DFT results

We ran RPA+ on r²SCAN's orbitals on interstitial Au diffusion in BN (zinc-blende, charge state -1) (remark: this method missed its lab check) and found that its energy barrier for migration in three dimensions is 5.66 eV. We ran RPA+ on r²SCAN's orbitals on interstitial Li diffusion in CaF2 (fluorite-type, charge state +1) (remark: this method missed its lab check) and found that its energy barrier for migration in three dimensions is 1.25 eV. We ran r²SCAN on a learned potential's paths on Cu vacancy hopping in delafossite ScCuO2 (R-3m) (ion charge: 1, path: the easiest) and found that its migration energy is 1.16 eV. When interstitial C diffusion in Si2N2O (Cmc21) (orthorhombic, charge state 0) is calculated with HSE06 (remark: At the highest saddle the closed shell isn't the lowest electronic state), the 3D migration energy barrier Em is 3.59 eV. We ran r²SCAN on a learned potential's paths on La vacancy hopping in rhombohedral GaLaO3 (ion charge: 3, path: the easiest) and found that its migration energy is 3.57 eV. When interstitial Ca diffusion in La2O3 (hexagonal, charge state +2) is calculated with HSE06 (remark: this method missed its lab check), the (0 0 1) in-plane migration barrier is 1.34 eV. We ran RPA+ on r²SCAN's orbitals on interstitial Fe diffusion in In2O3 (bixbyite, charge state +2, unpaired electrons: 4) (remark: this method missed its lab check) and found that its energy barrier for migration in three dimensions is 0.61 eV. We ran r²SCAN on interstitial Na diffusion in HfO2 (Pca21) (polar orthorhombic, charge state +1) (remark: 2 of the search's elastic bands or relaxations gave no result, which could hide a lower path) and found that its migration barrier along [0 0 1] is 2.10 eV and its upper bound to the energy barrier for 2D migration in the (0 1 0) plane is 2.45 eV. When interstitial Fe diffusion in Al2O3 (C2/m) (θ-phase, charge state +3, unpaired electrons: 5) is calculated with r²SCAN, the migration barrier along [0 1 0] is 0.63 eV, the upper bound to the energy barrier for 2D migration in the (1 0 0) plane is 1.25 eV and the upper bound for the barrier height of long-range 3-D migration is 1.35 eV. When Ge migration by the interstitial mechanism in ZnSe (zinc-blende, charge +2) is calculated with RPA+ on HSE06's orbitals (remark: this method missed its lab check), the energy barrier for migration in three dimensions is 0.74 eV. When interstitial Ag diffusion in ZnS (zinc-blende, charge state +1) is calculated with HSE06 (remark: this method missed its lab check), the energy barrier for migration in three dimensions is 0.29 eV. When migration of the Re(Pt)–Va(Pt) pair in Pt is calculated with r²SCAN, the 3D migration energy barrier Em is 2.88 eV, the maximum saddle-point energy of jumps in which the solute moves is 2.88 eV, the diffusional activation energy is 3.33 eV, the formation energy ΔEf per vacancy is 0.58 eV and the vacancy–solute binding energy (positive values indicate attraction) is 0.13 eV. We ran r²SCAN+U on a learned potential's paths on O migration by the vacancy mechanism in Sr3LaMn2W2O12 (P1) (charge: -2, path: the easiest) and found that its migration energy is 1.12 eV. When Sr migration by the vacancy mechanism in SrCu2O3 (Cmmm) (charge: 2, path: the easiest) is calculated with HSE06 on a learned potential's paths, the migration energy is 2.65 eV. We ran HSE06 on interstitial He diffusion in SiO2 (P3221) (α-quartz, charge state 0) and found that its migration barrier along [0 0 1] is 0.26 eV. When interstitial Cu diffusion in SiC (F-43m) (3C, charge state +1) is calculated with r²SCAN, the 3D migration energy barrier Em is 1.72 eV. When S migration by the interstitial mechanism in ZnO (wurtzite, charge 0) is calculated with CCSD(T) embedded in RPA+ (remark: this method missed its lab check), the energy barrier for migration in three dimensions is 0.85 eV. We ran r²SCAN on interstitial P diffusion in Ga2O3 (C2/m) (β-phase, charge state +3) and found that its migration barrier along [0 1 0] is 1.97 eV, its upper bound to the energy barrier for 2D migration in the (2 0 1) plane is 2.92 eV and its upper bound for the barrier height of long-range 3-D migration is 3.02 eV. When interstitial Mg diffusion in PdMg6O8 (Fm-3m) (ion charge: 2, path: the easiest) is calculated with HSE06 on a learned potential's paths, the migration energy is 2.31 eV. When interstitial H diffusion in GaAs (charge state +1) is calculated with r²SCAN, the energy barrier for migration in three dimensions is 0.67 eV. When migration of the Se(Si)–Va(Si) pair in Si (charge state 0, unpaired electrons: 2) is calculated with r²SCAN (remark: If the spin changes on the way, to 0 unpaired electrons, the barrier in r2SCAN could be as low as 2.00 eV; If the spin changes on the way, to 0 unpaired electrons, the barrier in HSE06 could be as low as 2.01 eV; this method missed its lab check), the energy barrier for migration in three dimensions is 2.13 eV. When interstitial Br diffusion in BAs (F-43m) (zinc-blende, charge state +1) is calculated with r²SCAN, the 3D migration energy barrier Em is 1.16 eV. When Cd migration by the vacancy mechanism in MgO (rock-salt, on Mg's site, paired with a vacancy of Mg, charge -2) is calculated with RPA+ on HSE06's orbitals (remark: this method missed its lab check), the energy barrier for migration in three dimensions is 2.06 eV. We ran HSE06 on interstitial Ar diffusion in ZrHfO4 (Pc) (ordered ferroelectric, charge state 0) (remark: r2SCAN's barrier changed by -0.35 eV from the smaller supercell to the larger, so it may not be converged in the cell's size) and found that its migration barrier along [0 0 1] is 1.45 eV.